DFT results

formula & space group & case & theory & remark & result & expt. \\
\hline
tetragonal NaGa$_4$ & No. 139 & substitutional cadmium impurity at the sodium site (CdNa), 1 out of 5 & PBEsol & - & N(E) within ~0.4 eV of E$_F$ 0.265 states/eV per atom & - \\
CaGa2C2 & P2/m & (110) surface, 5.1 Å film & PBE & - & average nearest-neighbour interatomic distance 2.091 Å; slab thickness between the outermost nuclei 2.724 Å; minimum nearest-neighbour distance 1.922 Å & - \\
Ag2CuAl & I-4m2 & (100) surface, 5.7 Å film & PET-OMat-S (machine-learned potential) & - & E$_{surf}$ 1.09 J/m^2 & - \\
BN & - & ultrathin sheet & PBE & - & electron affinity χ 1.16 eV & - \\
trigonal HfZrSe$_2$Te$_2$ & No. 156 & - & PBEsol & - & N(E) within ~0.4 eV of E$_F$ 0.236 states/eV per atom & - \\
rhombohedral ordered PbS$_{0.5}$Se$_{0.5}$ & No. 166 & neutral native lead interstitial ($\mathrm{Pb_{i}}$), 28-atom cell, μ$_i$ = μ$_i$(pure element) & PBEsol & doubtful: it includes the strain energy of another functional's geometry & E$_{form}$ 2.11 eV & - \\
(11$\bar{2}$0)-oriented rhombohedral CdHgZn$_3$S$_5$ surface & No. 160 & 3.9-Å-thick slab & r2SCAN & - & ionisation energy 6.19 eV & - \\
α-Ta$_2$C & - & substitutional titanium impurity at the tantalum site (TiTa), 1 out of 18 & PBEsol & - & N(E) within ~0.4 eV of E$_F$ 0.332 states/eV per atom & - \\
tetragonal NaAuF$_4$ & No. 140 & neutral gold-site vacancy (VAu), 24 atoms/cell & PBE & - & largest on-site spin moment 0.293 Bohr magnetons & - \\
monoclinic ZnTiAs$_2$S$_8$ & No. 5 & ultrathin sheet, number of layers: 1 & r2SCAN+D3(BJ) & - & theoretical minimum direct energy gap 0.695 eV & - \\
Zr$_2$InC MAX phase & - & - & PBE & - & N(E) within ~0.4 eV of E$_F$ 0.323 states/eV per atom & - \\
trigonal Hf$_5$ZrN$_6$ & No. 164 & neutral hafnium-site vacancy (VHf) (site 2 of 3), 36-atom cell, μ$_i$ = μ$_i$(pure element) & SevenNet-l3i5 (machine-learned potential) & - & E$_{form}$ 2.20 eV & - \\
(1 1 0)-oriented tetragonal CoNiAl$_2$ surface & No. 123 & 8.2-Å-thick slab & LDA & doubtful: it includes the strain energy of another functional's geometry & E$_{surf}$ 2.17 J/m^2 & - \\
monoclinic VSnS$_4$ & No. 12 & - & PBE+D3(BJ) & - & total magnetic moment per atom 0.12 μB/atom & - \\
(0 0 1)-oriented monoclinic Pt$_2$Ni$_3$ surface & No. 12 & 12.6-Å-thick slab & vdW-DF-cx & - & N(E) within ~0.2 eV of E$_F$ 1.611 states/eV per atom; spin polarisation near the Fermi level -64.91 %; largest on-site spin moment 0.831 Bohr magnetons & - \\
TiVGe4 & F222 & (110) surface, 4.2 Å film & PBEsol & - & E$_{surf}$ 1.22 J/m^2 & - \\
(1 1 0)-oriented rock-salt YN surface & No. 225 & 6.9-Å-thick slab & LDA & - & ionisation energy 3.16 eV & - \\
(1 0 0)-oriented orthorhombic CdZn$_2$S$_2$Se surface & No. 44 & 8.0-Å-thick slab & PBE+D4 & - & electron affinity χ 4.01 eV & - \\
orthorhombic MgZnLa$_4$O$_8$ & No. 65 & - & PBE+D3(BJ) & doubtful: it includes the strain energy of another functional's geometry & formation energy per atom -2.95 eV per atom & - \\
trigonal Sn$_2$Si$_3$C$_4$Ge & No. 156 & substitutional nitrogen impurity at the carbon site (NC) (next to 3 Si and 1 Sn), 1 out of 16 & MACE-MPA-0 (machine-learned potential) & - & substitution energy -0.43 eV & - \\
InGaO3 & R-3 & (10-11) surface, 8.6 Å film & HSE06@PBE & - & theoretical minimum direct energy gap 2.784 eV & bulk InGaO3 (β-Ga2O3 type, C2/m): band gap 3.3 eV (approximate) \\
LaB6 & Pm-3m & (111) surface, 9.5 Å film & PBE & - & E$_{vac}$ − E$_F$ 4.15 eV & work function 2.9 eV (single crystal, (111) face, thermionic and retarding methods) \\
orthorhombic AuInSb & No. 38 & - & r2SCAN & - & crystallographic density D$_x$ 9.542 g cm⁻³; average nearest-neighbour interatomic distance 2.847 Å; unit-cell parameter a 4.569 Å; unit cell dimension b 9.986 Å; lattice parameter c 13.23 Å; mean interatomic distance between antimony and its 4 nearest neighbouring atoms 2.952 Å & - \\
WMo2SnTe8 & Pm & - & PBE+D3(BJ) & - & formation energy per atom -0.07 eV per atom & - \\